DFT results

| formula | symmetry | functional | result |
|---|---|---|---|
| SrCa$_7$Mn$_7$TiO$_{24}$ | R3m, #160 | r2SCAN+U | field gradient Vzz (Sr) 0.18 ×10²¹ V/m²; field gradient's asymmetry (Sr) 0.00; quadrupole coupling size (Sr) 1.33 MHz; highest NQR line (Sr) 0.222 MHz; field gradient Vzz (Ti) 0.126 ×10²¹ V/m²; field gradient's asymmetry (Ti) 0.00 |
| W2Al3Ge | P1 | r²SCAN | formation energy -0.1 eV/atom |
| La2PtS | R-3m | r2SCAN+rVV10 | interband ε2 (0.5 eV) 52; interband ε2 (0.75 eV) 36; interband ε2 (1 eV) 16; interband ε2 (1.25 eV) 7.8; interband ε2 (1.5 eV) 9.3; interband ε2 (2 eV) 2.8 |
| BaCoAuP | P4/nmm, #129 | r²SCAN | magnetisation 0.098 T; spin polarisation at Fermi level 16 % |
| Sr6Pd5O15 | C2 | r²SCAN | energy above hull 10 meV/atom; cohesive energy 4.63 eV/atom; density 5.99 g/cm³ |
| Tl$_2$HgSnBr$_4$ | C2/m, #12 | r2SCAN+rVV10 | energy above hull 43 meV/atom; cohesive energy 2.61 eV/atom; density 6.76 g/cm³; formation energy with spin-orbit coupling -0.705 eV/atom |
| Cs2ThBr4F2 | C2/m, No. 12 | r2SCAN+rVV10 | mean electron effective mass 2.60 m_e |
| Zr$_3$NiAl$_3$Ge$_2$ | P$\bar{6}$2m, #189 | r²SCAN | nearest neighbours (Ni–Al) 2.49 Å; nearest neighbours (Al–Ge) 2.65 Å; nearest neighbours (Zr–Ni) 2.65 Å |